{"formula": "rutile TiO2", "sg": "P42/mnm", "case": "Tc on Ti's site, charge +2, spin 1/2, about C2 symmetry, nucleus: Tc with 6 O at 1.74 to 2.12 Å, part of the defect and with the most spin", "xc": "r2SCAN on HSE06 geometries", "remark": "transition-metal guests' couplings missed their lab check; the orbital term is left out, and may be large", "isotropic ⁹⁹Tc hyperfine coupling a [MHz]": -317, "axial ⁹⁹Tc hyperfine coupling b (A∥ = a + 2b) [MHz]": -126}
{"formula": "non-crystalline Ga-Zn oxide of metal composition Ga:Zn = 5:1", "case": "Ga atom (neighbours O at 1.88, 1.89, 1.93 and 1.98 Å; H at 1.68 Å; nearest metal Ga at 2.78 Å; 1.68 Å from the defect) at interstitial H (charge -1; as H on metal; nearest metals Ga at 1.7 Å, Ga at 1.8 Å, Ga at 2.8 Å, Ga at 3.0 Å and Ga at 3.6 Å)", "xc": "LAK ΔSCF on r2SCAN geometries", "remark": "not checked against measurements; a learned potential made the glass; usually not the lowest form at this charge; includes a lasting rearrangement of the glass; without the cell's charged background, about 0.2 eV higher per unit of positive charge", "core-level Ga 2p binding-energy shift (relative to its element's mean in the defect-free film) [eV]": -0.34}
{"formula": "slab of Pca2_1 Hf0.5Zr0.5O2(111) in contact on both sides with the (111) surface of short-circuited rhodium electrodes", "case": "6 cation planes thick, ordered alloy, fcc Rh strained to fit the film, abrupt single-domain model, polarization counted from cubic fluorite, with 1 O added for each outermost cation at its top interface, at the bottom electrode", "xc": "r2SCAN+rVV10", "remark": "this method missed its lab check; includes any change in the interface's bonding", "change in the electron barrier on polarization switching (pointing away from the electrode minus toward it) [eV]": 0.01, "effective screening length [Å]": 0.001}
{"formula": "bare TiN(100) surface", "case": "ordered monolayer of the sulfonic acid C4H10O3S (R-SO3H → RSO3* + ½ H2, R = butyl), molecular coverage 4.48 nm⁻², 2 per periodic cell", "xc": "BEEF-vdW on rev-vdW-DF2 geometries", "remark": "not checked against measurements", "reaction energy per molecule (from the uncoated surface and the gas, negative if favourable) [eV]": -2.45, "work function of the uncoated surface [eV]": 3.14}